First-principles data

orthorhombic Ag$_{2}$PO$_{4}$ (space group Fddd, No. 70); r2SCAN; maximum ρλ over the transport axes 95.9 ×10⁻¹⁶ Ω m²; degree of spin polarization of the current -99 %
tetragonal Gd$_{2}$RhGa$_{4}$Ge$_{2}$ (gadolinium rhodium gallium germanide) (space group I4/mmm, No. 139); r2SCAN; maximum ρλ over the transport axes 53.6 ×10⁻¹⁶ Ω m²
orthorhombic Mn$_{7}$C$_{3}$ (manganese carbide) (space group Pnma, No. 62); r2SCAN; maximum ρλ over the transport axes 49.1 ×10⁻¹⁶ Ω m²
monoclinic Nb$_{3}$VMo intermetallic (space group C2/m, No. 12); r2SCAN; maximum ρλ over the transport axes 13.8 ×10⁻¹⁶ Ω m²
orthorhombic ScZrRh intermetallic (space group Cmcm, No. 63); r2SCAN; maximum ρλ over the transport axes 32.6 ×10⁻¹⁶ Ω m²
La3Pt2Ga4 (space group C2/m); r2SCAN; maximum ρλ over the transport axes 55.9 ×10⁻¹⁶ Ω m²
orthorhombic Y$_{3}$Bi$_{2}$Se (yttrium bismuth selenide) (space group Immm, No. 71); r²SCAN+rVV10; maximum ρλ over the transport axes 27.2 ×10⁻¹⁶ Ω m²
rhombohedral Zr$_{3}$MnFe$_{8}$ intermetallic (space group R3m, No. 160); r2SCAN; maximum ρλ over the transport axes 24.7 ×10⁻¹⁶ Ω m²; degree of spin polarization of the current 22 %
orthorhombic MgNi$_{6}$Zn$_{6}$ intermetallic (space group Immm, No. 71); r2SCAN; maximum ρλ over the transport axes 15.1 ×10⁻¹⁶ Ω m²
MgGa (space group I41/a); r2SCAN; maximum ρλ over the transport axes 24.4 ×10⁻¹⁶ Ω m²
PdAuTe4 (space group C2/m); r²SCAN+rVV10; maximum ρλ over the transport axes 26.9 ×10⁻¹⁶ Ω m²
tetragonal TaWAl$_{6}$ intermetallic (space group P4/mmm, No. 123); r2SCAN; maximum ρλ over the transport axes 23.2 ×10⁻¹⁶ Ω m²